Calculations on Sc migration by the vacancy mechanism in ZrB2 (P6/mmm) (on Zr's site, paired with a vacancy of Zr) with PBEsol on r²SCAN geometries (remark: not checked against measurements; activation energies built on it missed their lab check) yield a migration barrier (within the (001) plane) of 6.01 eV, a upper bound on the migration barrier (in all three dimensions) of 8.53 eV and a top of the highest hop in which the guest moves (above the lowest guest-vacancy pair) of 4.90 eV.
With r²SCAN + T-matrix and Boltzmann transport, we obtain for interstitial Ni in bixbyite In2O3 (Ia-3) (charge +2, 2 unpaired electrons, no free-carrier scattering, 1e20 defects/cm³, 300 K, relaxation-time approximation) (remark: this method missed its lab check on dopants that give free carriers; the defect's scattering is probably a little low; leaves out scattering by the defect's spin or reorientation) a phonon frequency (below which 50% of the heat is carried) of 1.3 THz and a phonon mean free path (below which 50% of the heat is carried) of 130 nm.
With r2SCAN meta-GGA, we obtain for the As_Ge–V_O complex in tetragonal GeO2 (net charge -1 e) (remark: the vacancy's electrons may be shared out unevenly) a Bader charge of O (one atom 3.5 Å from the defect's centre) of -1.28 e.
With PBEsol ΔSCF on r²SCAN+rVV10 geometries, we obtain for a surface S atom (bonded to 2 H, and to Hf of the adsorbate; donating an H bond to S; 1.6 Å above the adsorbate-free surface's top heavy atom) beside reacted HfCl4 (turned into Cl4H2HfS (with H2S from the slab, on S and Zn)) on zinc-blende ZnS(110) surface with one H2S for every top-layer Zn, a third of them dissociated into SH and H (adsorbate coverage of 0.82 per nm²) (remark: its lab check passed, but had no case like this; the surface is metastable, as it has a lower form; other products may be lower) a core-level S 2p3/2 binding energy (from the vacuum level of the adsorbate-free surface, calibrated to one measured line) of 168.56 eV and a core-level S 2p3/2 binding-energy shift (relative to the substrate's own line) of 2.09 eV.
Calculations on the aqueous ScCl2(H2O)-OSc(OH)2(H2O) + HCl reaction (Sc–O cleavage, Sc2O3 cluster model) (route starting with metal binding of the new group, in 1 M pre-associated etchant with 3 extra explicit solvent waters) with PBE0-D3(BJ)/SMD//B3LYP-D4 (remark: this method missed its lab check; the change with temperature is unreliable; the metal has fewer neighbors than in many solids, so may react far more easily than its film; the metal may hold too few waters; ωB97M-V's barriers on metals are below measured ones; forms with a further bridge, which can be much lower, were left out) yield a log10 of the Eyring rate per bond in s⁻¹ (80 °C, 1 mol/L of preassociated etchant) of 5.1.
With r²SCAN+rVV10, we obtain for the reaction 1/2 H2(g) → H(surface) on 4H-SiC(0001):H (one H per top Si atom) following adsorption of 12.2 H per square nanometre (periodic surface cell, 0.98 nm² in area) (remark: this method missed its lab check on metals; a rebuilt layer, which a real surface needn't reach; on the hexagonally stacked one of this polytype's two terraces) a mean reaction energy (from zero up to this coverage) of 0.18 eV and a mean reaction energy (from 8.1 per nm² up to this coverage) of 0.23 eV.
Calculations on the point defect Pd_Cd in ordered Mg0.75Cd0.25Te (P-43m, cubic) (chemically ordered alloy) with HSE06 hybrid DFT yield a zero phonon line (electron capture at charge 0) of 1.52 eV, a relaxation energy (electron capture at charge 0) of 0.23 eV, a mean phonon energy (electron capture at charge 0) of 26 meV, a lower bound on the Huang Rhys factor (electron capture at charge 0) of 8.8, a classical barrier to nonradiative capture (electron capture at charge 0) of 1.76 eV and an emission peak if radiative (electron capture at charge 0) of 1.28 eV.
With ωB97M-V//r²SCAN+rVV10, we obtain for the etch step *Ga + *OH + HF(g) + H2O(g) → *Ga-F + H2O(g) + H2O(g) (HF turning OH into H2O, with H2O as the proton's relay) on GaN(0001) with three OH and one H2O per four top-layer Ga atoms, one on each (periodic surface cell, 1.05 nm² in area) (remark: not checked against measurements; a barrierless path may exist; a higher saddle may lie on the way; a lower path may exist; other bonds change too; the polar slab has an unscreened field; the surface is metastable, as it has a lower form) an overall barrier (largest rise from any state to a later one, desorption included) of 1.00 eV.
With HISS, we obtain for interstitial H atom in the vicinity of the a-Al2O3/a-InGa3Zn2O8 interface (on the a-InGa3Zn2O8 side, 5.5 Å from interface 2, bonds: 1 O at charge +1, 2 Ga at charge -1, Fermi level at the valence band maximum of a-InGa3Zn2O8, chemical potential from H2 molecules) (remark: one site in one model; its depth differs with its charge; not checked against measurements) a formation energy (charge +1) of -4.01 eV and a formation energy (charge -1) of 4.48 eV.
Calculations on the ligand transfer F* + TiBr4 → Br* + TiFBr3, which hands Br to a top Zr atom (originally bonded to 6 F) on (100)-oriented β-ZrF4 surface (periodic surface cell, 1.54 nm² in area) with r²SCAN+rVV10 (remark: this method missed its lab check on barriers; a higher saddle may lie on the way; the saddle may be that of another motion) yield an activation barrier (from the adsorbed state) of 0.18 eV, a transition-state energy (relative to the separated reactants) of -0.72 eV and a reverse barrier (from the adsorbed products) of 0.11 eV.
With r2SCAN meta-GGA, we obtain for As on O's site in α-Al2O3 (R-3c) (net spin 1 μB at charge 0 and 0 μB at charge -1) (remark: such values missed their lab check) a relaxation energy (charge 0, from the geometry of charge -1) of 1.13 eV, a Huang Rhys factor (charge 0, from the geometry of charge -1) of 15, an effective phonon energy (charge 0, along the 0/-1 configuration coordinate) of 63 meV, a relaxation energy (charge -1, from the geometry of charge 0) of 1.16 eV, a Huang Rhys factor (charge -1, from the geometry of charge 0) of 16 and an effective phonon energy (charge -1, along the 0/-1 configuration coordinate) of 64 meV.
With r2SCAN meta-GGA, we obtain for an O atom (bonded to 3 In and 1 Ga at 1.93 to 2.26 Å) in amorphous In-Ga-Zn oxide (In:Ga:Zn = 4:1:1) (defect-free, quenched sample 5) (remark: such values missed their lab check; a learned potential made the glass) a quadrupole coupling C_Q of ¹⁷O of -2.34 MHz and a field-gradient asymmetry η of 0.58.
With HSE06 ΔSCF on r²SCAN geometries, we obtain for a Zn atom (with a share of the trapped electrons; neighbours O at 1.94 and 1.97 Å; nearest metal Zn at 2.37 Å; 2.89 Å from the defect) at interstitial H (charge -1; as a hydroxyl; nearest metals Ga at 2.4 Å, Zn at 2.4 Å, Zn at 2.5 Å, Zn at 2.6 Å and Zn at 2.7 Å) in amorphous Ga-Zn oxide (Ga:Zn = 1:2) (remark: not checked against measurements; a learned potential made the glass; metals trap two of the electrons, and in HSE06 such forms are almost never as stable as charge +1; without the cell's charged background, about 0.2 eV higher per unit of positive charge) a core-level Zn 2p binding-energy shift (relative to its element's mean in the defect-free film) of -0.17 eV.
With r²SCAN+rVV10, we obtain for an isolated Ga adatom on F-covered Si(111) (F bound 1:1 to the top-layer Si atoms) (remark: may depend on the cell and k-mesh; an idealized termination) a distance to the nearest F atom (at the easiest hop's saddle) of 2.24 Å, a height above the clean surface's outermost atom (at the easiest hop's saddle) of 1.36 Å and a magnitude of its Hirshfeld spin moment (at the easiest hop's saddle) of 0.00 μB.
Calculations on diffusion of the interstitial O in bulk C54 TiSi2 with r²SCAN+rVV10 (remark: the same calculation in r2SCAN missed its lab check) yield a migration barrier of 0.47 eV.
Calculations on the band of the antisymmetric deformation of CH3 bonded to C (2 modes per cell) at the reacting site before the step O-H* + O-ZnEt* → (O)2Zn* + C2H6 (earlier: ZnEt2 binds at O-H and loses Et as C2H6) on amorphous InGaZnO4 slab bearing 6.9 OH per square nanometer of surface (computational cell 1.2 nm² in area) with DFT (PBEsol) (remark: not checked against measurements; one small patch, and a learned potential made the glass) yield an infrared intensity (per cell, field normal to the surface) of 2.3 km/mol.